Crystal; System; Method; Remark; P_z(film center)/P_z(bulk) [%]
a shorted capacitor of wurtzite Zn0.67Mg0.33O (0001) between Ta-ended TaN(111) electrodes; 8 cation planes thick, ordered alloy with zigzag chains of the rarer cation, rock-salt TaN strained to fit the film, single domain; r²SCAN+rVV10; "not checked against measurements; an interface reacted; carriers spilled into the film in r2SCAN+rVV10, so barriers and fields reflect a pinned band edge, not the interface"; 98
shorted parallel-plate capacitor made of (0001)-oriented WZ Al0.75Sc0.25N and (111)-oriented, carbon-terminated TaC electrodes; ferroelectric: 8 cation layers, single domain, ordering: zigzag minority-cation chains, electrodes: rock-salt TaC strained to the ferroelectric, interfaces: abrupt; r²SCAN+rVV10; not checked against measurements; 103